| Crystal | Space group | Case | Method | Remark | Density of states within about 0.4 eV of the Fermi energy [states/eV per atom] |
|---|---|---|---|---|---|
| rhombohedral YScSe$_2$ | R$\bar{3}$m | Te substitutional on Se ($\mathrm{Te_{Se}}$), 1 in 14 | AM05 | - | 0.576 |
| tetragonal HfPtPd$_2$ | P4/mmm | - | HSE | doubtful: the average over energy may be far from the value at the Fermi level itself, and can even change the other way | 0.178 |
| tetragonal Ca$_5$GaGe$_2$ | I4/mcm | Sn substitutional on Ga ($\mathrm{Sn_{Ga}}$), 1 in 4 | r2SCAN+SOC | doubtful: the average over energy may be far from the value at the Fermi level itself, and can even change the other way | 0.538 |
| LiMoOsAl | F-43m | - | r2SCAN+SOC | - | 0.187 |
| orthorhombic TaVB$_3$ | Cmcm | neutral B-on-vanadium antisite defect ($\mathrm{B_{V}}$), 50-atom cell | GGA-PBEsol | - | 0.314 |
| tetragonal TaPd | P4/nmm | Pt substitutional on Pd ($\mathrm{Pt_{Pd}}$), 1 in 16 | r²SCAN | - | 0.550 |
| orthorhombic WCrFe | Imma | Nb substitutional on W ($\mathrm{Nb_{W}}$), 1 in 12 | rev-vdW-DF2 | - | 1.188 |
| β-Ti3Au | Pm-3n | Pt substituting for Ti, 1 in 24 | GGA-PBEsol | - | 1.011 |